r2SCAN run on amorphous InGaZnO4 (cooled at 3 K/ps), O atom (bonded to 2 In and 1 Ga; 3.17 Å from the defect) at an O vacancy holding one H (charge -1; as H on metal; the missing O was bonded to 2 In and 1 Zn; nearest metals In at 1.8 Å, In at 1.8 Å, Zn at 2.0 Å, Ga at 3.0 Å and Ga at 3.4 Å) (remark: such values missed their lab check; a learned potential made the glass; metals trap two of the electrons, and in HSE06 such forms are almost never as stable as charge +1) finished: C_Q(¹⁷O) = 4.43 MHz, EFG asymmetry parameter η = 0.33